DFT results

Formula, Case, Theory, Shortest bond from adsorbate O to surface Zr [Å], Largest change in O-O bond length on adsorption [Å]
O₃ on fluorinated monoclinic ZrO₂(001) with F_br at 7.5 nm⁻², molecularly adsorbed at 0.93 per nm², r2SCAN+rVV10, 2.45, 0.018